ThZr2F12 [C2/m] / r²SCAN / strongest infrared line 441 cm-1 / strongest infrared line's intensity 887 km/mol / total infrared intensity 7141 km/mol / highest polar longitudinal frequency 629 cm-1
NiGeO3 [R-3] / r2SCAN+U and HSE06 / strongest infrared line 499 cm-1 / strongest infrared line's intensity 1205 km/mol / total infrared intensity 3329 km/mol / highest polar longitudinal frequency 728 cm-1